DFT results

Q: What does DFT-r2SCAN give for Pd6 Sn1 V1 (No. 123)?
A: The mean atoms-in-molecules (AIM) basin volume for V is 10.2 Å3, the mean atoms-in-molecules (AIM) basin volume for Pd is 16.1 Å3 and the mean atoms-in-molecules (AIM) basin volume for Sn is 15.4 Å3.

Task: estimate the DFT-r2SCAN result for Sc3InO2 (Pmmn).
Answer: mean atoms-in-molecules (AIM) basin volume for Sc 12.7 Å3, mean atoms-in-molecules (AIM) basin volume for In 43.0 Å3 and mean atoms-in-molecules (AIM) basin volume for O 13.4 Å3

Q: What does DFT-r2SCAN give for Mg3Ga8 (C2/m)?
A: The mean atoms-in-molecules (AIM) basin volume for Mg is 6.9 Å3 and the mean atoms-in-molecules (AIM) basin volume for Ga is 22.6 Å3.

Task: estimate the DFT-r2SCAN result for Al9 Ca2 Pt3 (No. 15).
Answer: mean atoms-in-molecules (AIM) basin volume for Ca 13.0 Å3, mean atoms-in-molecules (AIM) basin volume for Pt 38.5 Å3 and mean atoms-in-molecules (AIM) basin volume for Al 10.6 Å3

Task: estimate the DFT-r2SCAN result for Ag1 Cs2 F6 Mg1 (No. 123).
Answer: mean atoms-in-molecules (AIM) basin volume for Cs 29.1 Å3, mean atoms-in-molecules (AIM) basin volume for Ag 14.8 Å3, mean atoms-in-molecules (AIM) basin volume for Mg 4.8 Å3 and mean atoms-in-molecules (AIM) basin volume for F 14.0 Å3

Q: What does r2SCAN+rVV10 give for Br8 Sn2 Tl1 Y1 (No. 10)?
A: The mean atoms-in-molecules (AIM) basin volume for Tl is 31.3 Å3, the mean atoms-in-molecules (AIM) basin volume for Y is 14.9 Å3, the mean atoms-in-molecules (AIM) basin volume for Sn is 24.3 Å3 and the mean atoms-in-molecules (AIM) basin volume for Br is 40.0 Å3.

Task: estimate the DFT-r2SCAN result for Ba2Au3In (Fmmm).
Answer: mean atoms-in-molecules (AIM) basin volume for Ba 27.6 Å3, mean atoms-in-molecules (AIM) basin volume for Au 31.7 Å3 and mean atoms-in-molecules (AIM) basin volume for In 28.6 Å3

Task: estimate the DFT-r2SCAN result for As2 Cu2 Ge1 Si1 Zr2 (No. 115).
Answer: mean atoms-in-molecules (AIM) basin volume for Zr 13.9 Å3, mean atoms-in-molecules (AIM) basin volume for Cu 12.2 Å3, mean atoms-in-molecules (AIM) basin volume for Ge 19.4 Å3, mean atoms-in-molecules (AIM) basin volume for Si 18.4 Å3 and mean atoms-in-molecules (AIM) basin volume for As 20.6 Å3

Q: What does r2SCAN+rVV10 give for C18H6Br2N2O2 (P21/c)?
A: The mean atoms-in-molecules (AIM) basin volume for C is 9.4 Å3, the mean atoms-in-molecules (AIM) basin volume for H is 6.1 Å3, the mean atoms-in-molecules (AIM) basin volume for O is 18.6 Å3, the mean atoms-in-molecules (AIM) basin volume for N is 16.9 Å3 and the mean atoms-in-molecules (AIM) basin volume for Br is 34.1 Å3.

Task: estimate the DFT-r2SCAN result for Cl2 O12 Ra6 Ru3 (No. 164).
Answer: mean atoms-in-molecules (AIM) basin volume for Ra 28.0 Å3, mean atoms-in-molecules (AIM) basin volume for Ru 10.1 Å3, mean atoms-in-molecules (AIM) basin volume for O 14.0 Å3 and mean atoms-in-molecules (AIM) basin volume for Cl 38.4 Å3

Q: What does DFT-r2SCAN give for Al2 Hf6 Ru1 (No. 189)?
A: The mean atoms-in-molecules (AIM) basin volume for Hf is 18.1 Å3, the mean atoms-in-molecules (AIM) basin volume for Ru is 24.6 Å3 and the mean atoms-in-molecules (AIM) basin volume for Al is 22.9 Å3.

Q: What does DFT-r2SCAN give for Mn3Al (Fm-3m)?
A: The mean atoms-in-molecules (AIM) basin volume for Mn is 14.9 Å3 and the mean atoms-in-molecules (AIM) basin volume for Al is 14.1 Å3.

Q: What does DFT-r2SCAN give for Mn1 Si2 Sm1 (No. 63)?
A: The mean atoms-in-molecules (AIM) basin volume for Sm is 18.3 Å3, the mean atoms-in-molecules (AIM) basin volume for Mn is 13.7 Å3 and the mean atoms-in-molecules (AIM) basin volume for Si is 19.9 Å3.

Task: estimate the r2SCAN+rVV10 result for Be1 I4 K1 Rb1 (No. 11).
Answer: mean atoms-in-molecules (AIM) basin volume for Rb 30.6 Å3, mean atoms-in-molecules (AIM) basin volume for K 22.7 Å3, mean atoms-in-molecules (AIM) basin volume for Be 2.6 Å3 and mean atoms-in-molecules (AIM) basin volume for I 53.7 Å3

Q: What does DFT-r2SCAN give for Au2 Ge1 La1 Si1 (No. 107)?
A: The mean atoms-in-molecules (AIM) basin volume for La is 21.8 Å3, the mean atoms-in-molecules (AIM) basin volume for Au is 22.4 Å3, the mean atoms-in-molecules (AIM) basin volume for Ge is 19.4 Å3 and the mean atoms-in-molecules (AIM) basin volume for Si is 15.2 Å3.

Q: What does DFT-r2SCAN give for Ga3 Pd1 Sc2 (No. 69)?
A: The mean atoms-in-molecules (AIM) basin volume for Sc is 11.5 Å3, the mean atoms-in-molecules (AIM) basin volume for Pd is 23.0 Å3 and the mean atoms-in-molecules (AIM) basin volume for Ga is 19.6 Å3.

Task: estimate the DFT-r2SCAN result for Cr2 Rh3 Zn1 (No. 47).
Answer: mean atoms-in-molecules (AIM) basin volume for Cr 10.1 Å3, mean atoms-in-molecules (AIM) basin volume for Rh 16.6 Å3 and mean atoms-in-molecules (AIM) basin volume for Zn 11.1 Å3

Q: What does r2SCAN+rVV10 give for Ag3 Br7 Re1 (No. 8)?
A: The mean atoms-in-molecules (AIM) basin volume for Ag is 22.8 Å3, the mean atoms-in-molecules (AIM) basin volume for Re is 15.1 Å3 and the mean atoms-in-molecules (AIM) basin volume for Br is 32.1 Å3.

Q: What does DFT-r2SCAN give for Hf1 Pd5 Sb1 (No. 123)?
A: The mean atoms-in-molecules (AIM) basin volume for Hf is 12.4 Å3, the mean atoms-in-molecules (AIM) basin volume for Pd is 17.8 Å3 and the mean atoms-in-molecules (AIM) basin volume for Sb is 20.4 Å3.

Q: What does DFT-r2SCAN give for Al4 Au3 La2 Ti1 (No. 115)?
A: The mean atoms-in-molecules (AIM) basin volume for La is 22.7 Å3, the mean atoms-in-molecules (AIM) basin volume for Ti is 14.7 Å3, the mean atoms-in-molecules (AIM) basin volume for Au is 33.8 Å3 and the mean atoms-in-molecules (AIM) basin volume for Al is 12.3 Å3.

Task: estimate the DFT-r2SCAN result for O2 Si1 (No. 12).
Answer: mean atoms-in-molecules (AIM) basin volume for Si 2.7 Å3 and mean atoms-in-molecules (AIM) basin volume for O 18.4 Å3

Q: What does r2SCAN+rVV10 give for In3 K3 S8 Sn1 (No. 166)?
A: The mean atoms-in-molecules (AIM) basin volume for K is 21.2 Å3, the mean atoms-in-molecules (AIM) basin volume for In is 15.1 Å3, the mean atoms-in-molecules (AIM) basin volume for Sn is 14.8 Å3 and the mean atoms-in-molecules (AIM) basin volume for S is 30.2 Å3.

Task: estimate the DFT-r2SCAN result for Ca5Mg2Zn2Ga (P4/mbm).
Answer: mean atoms-in-molecules (AIM) basin volume for Ca 16.9 Å3, mean atoms-in-molecules (AIM) basin volume for Mg 36.2 Å3, mean atoms-in-molecules (AIM) basin volume for Zn 40.9 Å3 and mean atoms-in-molecules (AIM) basin volume for Ga 44.8 Å3

Task: estimate the DFT-r2SCAN result for As1 S4 Th5 (No. 71).
Answer: mean atoms-in-molecules (AIM) basin volume for Th 23.2 Å3, mean atoms-in-molecules (AIM) basin volume for As 28.4 Å3 and mean atoms-in-molecules (AIM) basin volume for S 24.4 Å3

Q: What does DFT-r2SCAN give for Sr2YCu3O7 (Pmmm)?
A: The mean atoms-in-molecules (AIM) basin volume for Sr is 16.4 Å3, the mean atoms-in-molecules (AIM) basin volume for Y is 11.7 Å3, the mean atoms-in-molecules (AIM) basin volume for Cu is 10.1 Å3 and the mean atoms-in-molecules (AIM) basin volume for O is 12.4 Å3.

Q: What does DFT-r2SCAN give for Cr1 Ga5 Ru6 (No. 65)?
A: The mean atoms-in-molecules (AIM) basin volume for Cr is 9.6 Å3, the mean atoms-in-molecules (AIM) basin volume for Ru is 16.3 Å3 and the mean atoms-in-molecules (AIM) basin volume for Ga is 10.9 Å3.

Task: estimate the DFT-r2SCAN result for ordered Rh₂As₀.₅P₀.₅ (No. 166).
Answer: mean atoms-in-molecules (AIM) basin volume for Rh 15.7 Å3, mean atoms-in-molecules (AIM) basin volume for As 13.1 Å3 and mean atoms-in-molecules (AIM) basin volume for P 11.9 Å3

Task: estimate the DFT-r2SCAN result for C15 CaIr₂ (No. 227).
Answer: mean atoms-in-molecules (AIM) basin volume for Ca 12.1 Å3 and mean atoms-in-molecules (AIM) basin volume for Ir 20.6 Å3

Task: estimate the r2SCAN+U result for K1 Np1 O5 Sr2 (No. 71).
Answer: mean atoms-in-molecules (AIM) basin volume for K 22.0 Å3, mean atoms-in-molecules (AIM) basin volume for Sr 18.1 Å3, mean atoms-in-molecules (AIM) basin volume for Np 14.8 Å3 and mean atoms-in-molecules (AIM) basin volume for O 17.4 Å3

Q: What does DFT-r2SCAN give for Ni1 Pt2 Zn4 (No. 166)?
A: The mean atoms-in-molecules (AIM) basin volume for Ni is 11.8 Å3, the mean atoms-in-molecules (AIM) basin volume for Pt is 21.0 Å3 and the mean atoms-in-molecules (AIM) basin volume for Zn is 12.2 Å3.

Task: estimate the r2SCAN+rVV10 result for SrCaCdP2 (Cmc21).
Answer: mean atoms-in-molecules (AIM) basin volume for Sr 20.3 Å3, mean atoms-in-molecules (AIM) basin volume for Ca 13.7 Å3, mean atoms-in-molecules (AIM) basin volume for Cd 21.1 Å3 and mean atoms-in-molecules (AIM) basin volume for P 34.1 Å3

Task: estimate the r2SCAN+rVV10 result for Ca2 Cs3 Pa1 Se6 (No. 12).
Answer: mean atoms-in-molecules (AIM) basin volume for Cs 37.5 Å3, mean atoms-in-molecules (AIM) basin volume for Ca 14.3 Å3, mean atoms-in-molecules (AIM) basin volume for Pa 20.1 Å3 and mean atoms-in-molecules (AIM) basin volume for Se 38.8 Å3